Computed values

[harmonic transition-state theory on rev-vdW-DF2] MoOF2* → MoOF* + F* on Mo(110) (remark: this method missed its lab check on barriers): log10 k_f(200 °C) in s⁻¹ = 7.6, log10 k_f(300 °C) in s⁻¹ = 8.5, log10 k_f(400 °C) in s⁻¹ = 9.1, log10 k_b (s⁻¹ per site, unit coverages) at 300 °C = 5.6
[harmonic transition-state theory on optB88-vdW//rev-vdW-DF2] cyclo[CH(O)CHCHCHCHCH]* → cyclo[CCHCH(O)CHCHCH]* + H* on Ru(10-15) (remark: the same calculation in rev-vdW-DF2 missed its lab check on barriers): log10 k_f(200 °C) in s⁻¹ = 5.8, log10 k_f(300 °C) in s⁻¹ = 7.1, log10 k_f(400 °C) in s⁻¹ = 8.0, log10 k_b (s⁻¹ per site, unit coverages) at 300 °C = 6.5